bare p(2×2) buckled-dimer (100) surface of silicon modified by adding 5.1 HBr per square nanometer, recoil ejection of SiHBr from the surface, center-of-mass impulse on SiHBr along the outward normal, with its Si atom 2.12 Å below the highest atom and 2 Si-Si bonds to the substrate, cell area 1.18 nm², T = 0 K by r²SCAN (remark: Bader's method divides the host's own bonds unreliably) => Bader charge on the kicked Si atom before the kick 1.24 e, pre-recoil average Bader net charge of the silicon atoms bonded to it -0.02 e